| Formula | Space group | Case | Functional | Remark | Result |
|---|---|---|---|---|---|
| CdSiN2 | I-42d | at 15 GPa | r2SCAN | - | min. optical phonon freq. at Γ (imag. as negative) 135.2 1/cm; direction-averaged optical dielectric constant 5.186; polarization-averaged long-wavelength refractive index 2.277; refractive index difference ne − no -0.058 |
| trigonal MoBr6 | P-31m | - | LDA | - | min. optical phonon freq. at Γ (imag. as negative) 50.16 1/cm |
| CS14 | R-3m | at 1.5 GPa | rVV10 | - | min. optical phonon freq. at Γ (imag. as negative) 37.33 1/cm |
| trigonal InCdMoF6 | P312 | - | PBEsol | - | min. optical phonon freq. at Γ (imag. as negative) 53.93 1/cm |
| orthorhombic BiAl2SbO8 | Cmmm | - | PBEsol | - | min. optical phonon freq. at Γ (imag. as negative) 99.58 1/cm |
| monoclinic Ag2GeS3 | Cc | (010) biaxial strain, ε = -0.5% | PBEsol | - | min. optical phonon freq. at Γ (imag. as negative) 22.55 1/cm |
| C15 Cr2Nb | - | - | PBEsol | - | min. optical phonon freq. at Γ (imag. as negative) 195.2 1/cm |
| hexagonal AlCuCa | P-6m2 | - | PET-OMat-S (machine-learned potential) | doubtful: it relaxed to a cell whose proportions differ from the given one's by over 8% | min. optical phonon freq. at Γ (imag. as negative) 139.6 1/cm |
| tetragonal Al4PdSi | I4_1/amd | - | SevenNet-0 (machine-learned potential) | - | min. optical phonon freq. at Γ (imag. as negative) 98.18 1/cm |
| rhombohedral ScGeSbTe4 | R3m | - | LDA | - | min. optical phonon freq. at Γ (imag. as negative) 39.47 1/cm |
| orthorhombic ZnMgSe2 | Pmn2_1 | - | r2SCAN | - | min. optical phonon freq. at Γ (imag. as negative) 31.58 1/cm; directionally averaged lattice thermal conductivity κL at 300 K 6.629 W/(m K); isotropic average of the lattice thermal conductivity tensor at 300 K in the absence of isotopic disorder 6.830 W/(m K) |
| orthorhombic Ir2Sc3YMg4 | Amm2 | (010) biaxial strain, ε = -1.5% | PBEsol | - | min. optical phonon freq. at Γ (imag. as negative) 84.63 1/cm |